Calculated properties

crystal	space group	case	theory	theoretical VBM–CBM gap [eV]
Sn2Ge2RuP4	P1	-	HSE12s	1.44
Mg2Hg3Zn3Se8	P3m1	lattice parameters set to Mg2Hg3Zn3S8 values	MS0	0.37
RbInF2Cl2	P4/mmm	-	RS-DDH	6.64
MgZnS2	R3m	-	TM	2.65
La2InSn	P4/mmm	-	SCAN+rVV10	0.00
SrAg2Se2	P-3m1	on the lattice of SrAg2S2	DFT-PBEsol	0.58
LuInOSe2	P4/nmm	-	DFT-r2SCAN	0.93
InScGe2O7	C2	-	DFT-HSE06	4.77
TiHfSi2	Pmc21	-	TPSS	0.00
LuTaSe4	P2/c	-3% strain along [010], no Poisson relaxation	DD-RSH-CAM	1.12
Li2ZrSe3	C2/m	-	DD-r2SCANH	2.02
Cd4ZnSTe4	Cm	-	SCAN+rVV10	0.87
GaAl5P5As	Cm	3 GPa	DFT-HSE06	2.11
V5Au	Cmmm	-	LDA (VWN)	0.00
Al2B4N3P3	C222	-1.5% uniaxial strain along [100]	MN12-SX	1.20
SrMg2F6	P-31m	-	B3LYP+SOC	9.59
GaAlPAs	R3m	-1% strain applied along the [0001] axis	DFT-HSE06	2.06
Ga3BP3Sb	Amm2	-	DFT-PBEsol	0.78
AgCu2AsS4	I-42m	-	DFT-HSE06	1.21
TiSi2Se6	P-31m	-	DFT (LDA)	0.00
Cd4SSe2Te	R3m	+2% biaxial strain in the (10-10) plane	DFT-HSE06	0.61
Sc3CuO6	P-1	+3% biaxial strain in the (010) plane, other dimensions held	DD-r2SCANH	2.10
Nb10CoIr	C2/m	-	optB88-vdW	0.00
Mg2CdZnO4	P-4m2	at 4 GPa	SCAN0	3.94